At the PBE level, the (0001) surface of LuZr2Mo6 (space group P-3m1) shows a surface energy of 2.1 J m-2.

At the r²SCAN level, the (01$\bar{1}$3) face of Sn$_{2}$Pb$_{5}$Te$_{8}$ (space group No. 164) shows a surface energy of 0.2 J m-2.

According to r²SCAN, the (100) face of half-Heusler NiMgSb (space group No. 216) (no spin) has a surface energy of 1.3 J m-2.

At the r2SCAN+rVV10 level, the (112) face of Pt$_{2}$Th (space group No. 139) shows a surface energy of 1.7 J m-2.

According to r2SCAN+rVV10, the (101) face of tetragonal PtS has a surface energy of 1.1 J m-2.

At the rev-vdW-DF2 level, the (22-1) surface of PdSnF8 (space group C2) shows a surface energy of 0.3 J m-2.

At the r²SCAN level, the (0001) face of Cu$_{8}$ScBa (space group No. 166) shows a surface energy of 0.7 J m-2.

At the r2SCAN+rVV10 level, the (100) face of Pt$_{3}$ThCa (space group No. 65) shows a surface energy of 1.0 J m-2.

At the r2SCAN+rVV10 level, the (111) face of RaKAs (space group No. 216) (remark: may be polar) shows a surface energy of 0.4 J m-2.

According to r²SCAN, the (001) surface of Pt5AgP (space group P4/mmm) (another cut) has a surface energy of 1.5 J m-2.

According to r²SCAN, the (210) face of PtOsSi (space group No. 62) has a surface energy of 2.1 J m-2.

At the r²SCAN level, the (100) surface of CaRh2B2 (space group Fddd) shows a surface energy of 1.8 J m-2.

At the r2SCAN+rVV10 level, the (331) surface of NaZnAs (space group F-43m) shows a surface energy of 0.4 J m-2.

According to r²SCAN, the (112) face of Pt$_{2}$PdTi (space group No. 129) has a surface energy of 1.8 J m-2.

According to PBE, the (001) face of TlLa$_{2}$ (space group No. 139) has a surface energy of 0.5 J m-2.

At the r2SCAN+D4 level, the (001) face of CuXeI (space group No. 129) shows a surface energy of 0.1 J m-2.

At the PBE level, the (100) surface of FeBe3 (space group Pm-3m) shows a surface energy of 2.5 J m-2.

At the r²SCAN level, the (211) face of TaON (space group No. 198) (remark: perhaps lowered by a distortion) shows a surface energy of 0.7 J m-2.

According to PBE, the (0001) face of BaSi$_{2}$ (space group No. 191) (another cut) has a surface energy of 0.8 J m-2.

At the r²SCAN level, the (22$\bar{1}$) face of Hf$_{10}$ScN$_{12}$ (space group No. 12) shows a surface energy of 1.8 J m-2.

According to r²SCAN, the (112) face of Ti$_{5}$SbTe$_{2}$ (space group No. 140) has a surface energy of 0.8 J m-2.

At the r²SCAN level, the (001) surface of ZrPd2 (space group I4/mmm) shows a surface energy of 1.7 J m-2.

According to r2SCAN+rVV10, the (010) face of Cr$_{2}$HgO$_{7}$ (space group No. 5) (no spin) (remark: may be polar) has a surface energy of 0.5 J m-2.

According to r²SCAN, the (001) face of NiBaP (space group No. 62) (no spin) has a surface energy of 0.6 J m-2.